crystal & system & theory & remark & thermochemical threshold energy at 0 K [eV] \\
\hline
gas-phase dissociative ionization e⁻ + PtF(acac) → Pt(acac) + F⁺ + 2 e⁻ & acac: acetylacetonato & B2GP-PLYP-D3(BJ)//ωB97X-D3(BJ) & not checked against measurements & 21.77 \\